First-principles data

formula & system & functional & remark & q for E_VBM ≤ EF ≤ E_CBM in a-InGaZn4O7 [e] \\
\hline
V_O + H near the interface of a-HfO2 on a-InGaZn4O7 & at a depth of 0.1 Å in amorphous InGaZn4O7 from interface 2 & HISS & one site in one model; shallow levels aren't counted; the passivant doesn't stay bonded at the defect; includes a wider rearrangement of the stack; its depth differs with its charge & 3 \\